DFT results

Crystal  Symmetry  Case  Method  Remark  Result  expt.
Na2AuP  Cmcm  -  DFT-r2SCAN  -  compression modulus 36 GPa  -
Sr2Ni3Ge5  Ibam  -  DFT-r2SCAN  -  intrinsic resistivity at 300 K 39.3 μΩ·cm  -
Gd7Ir2Se2  Imm2  -  DFT-HSE06  -  calculated energy gap 0.00 eV  -
Li4Ni3Ti3Sb2O16  C2  temperature: 300, grain: 50  r2SCAN+U  -  four-phonon scattering fraction for heat-carrying modes at 300 K from the Boltzmann transport equation with r2SCAN+U 6.7 %; MFP above which phonons contribute half of κ_L at 300 K from the Boltzmann transport equation with r²SCAN+U 56.3 nm; fraction of bulk lattice thermal conductivity retained at a grain size of 50 nm (300 K, r2SCAN+U) 53.5 %  -
TiNbAlC  P63mc  spin-orbit: if heavy  linear response in r2SCAN  -  electron-phonon coupling constant λ 0.22  -
Cu2Mg3(AsO4)4  P1  -  r2SCAN+U  -  atomic volume 12.3 A^3/atom  -
Ba3Pb2BiO9  P-1  -  DFT-r2SCAN  -  current spin polarisation (positive for majority spin) 0.00 %; ħω_p (minimum over directions) 2.64 eV; maximum plasma frequency over all directions 3.01 eV; ρλ 54.3 10⁻¹⁶ Ω m²; minimum ρλ over the transport axes 49.3 10⁻¹⁶ Ω m²; highest ρλ among the transport axes 62.1 10⁻¹⁶ Ω m²  -
Pt2In3  P-3m1  -  r2SCAN+rVV10  -  elastic shear modulus 49 GPa; elastic modulus 131 GPa  -
RhCu2Al7  P4/mnc  (113) surface  DFT-r2SCAN  -  E_vac − E_F 4.33 eV  -
Ti2ZnN  P63/mmc  -  DFT-r2SCAN  -  enthalpy of formation -1.14 eV atom⁻¹  -
Y6MgRh2  Immm  -  DFT-r2SCAN  -  magnetization M 0.00 Bohr magnetons per atom  -
chalcopyrite lithium indium ditelluride  I-42d  -  DFT-HSE06  -  calculated energy gap 2.24 eV  band gap = 1.46 eV (chalcopyrite)
Rb17Fe5O16  Cm  -  r2SCAN+U  the magnetic order is undecided  site magnetic moment (max.) 3.70 μ_B; saturation magnetization 0.07 T; energy advantage of parallel spin alignment over the best alternative arrangement -109 meV per magnetic atom  -
Ta2WRu  Fm-3m  -  DFT-r2SCAN  -  magnetization M 0.00 Bohr magnetons per atom  -
LuWO4  P-1  -  r2SCAN+U, of the electrons alone, at long wavelengths  -  refractive index anisotropy (Δn) 0.505; optical index n 2.382  -
CuNiMnO4  Imma  -  r2SCAN+U  -  compression modulus 171 GPa  -
dimagnesium silicate  P-3m1  (11-21) surface plane  DFT-r2SCAN  may be polar  specific surface energy 1.64 J/m2  -
Hf2Zr2O  P4/mmm  -  DFT-PBEsol  -  elastic shear modulus 77 GPa; elastic modulus 195 GPa  -
α-trizinc diphosphate  -  -  Boltzmann equation in r2SCAN  -  ratio of coherence conductivity κ_c to total lattice thermal conductivity κ_L at 300 K (BTE with the r2SCAN functional) 13.79 %; lattice thermal conductivity anisotropy ratio κ_max/κ_min at 300 K (BTE, r2SCAN) 1.59; smallest principal value of the lattice thermal conductivity tensor at 300 K from the Boltzmann transport equation with r²SCAN 1.61 W/m·K; ⟨Γ/ω⟩ (phonon BTE, r2SCAN, 300 K) 2.93 %; average lattice thermal conductivity at 300 K (r2SCAN) 2.22 W/m·K  -
barium yttrium oxide  Pnma  -  r2SCAN0  -  enthalpy of formation -3.62 eV atom⁻¹  -
Co2CrGa  Fm-3m  -  r2SCAN+DMFT at 600 K with a fixed double counting  -  sensitivity of the electrical resistivity to a factor-of-ten decrease in the assumed scattering rate 10 %; paramagnetic DMFT electronic thermal conductivity at 600 K 9.0 W/m·K  -
BaInAs  P4/nmm  (210) surface plane  r2SCAN+rVV10  -  E_vac − E_F 3.46 eV  -
Y3C2  P-3m1  -  DFT-r2SCAN  -  atomic volume 21.3 A^3/atom  -
RbAuS2  P4/mbm  -  DFT-HSE06  -  calculated energy gap 2.14 eV  -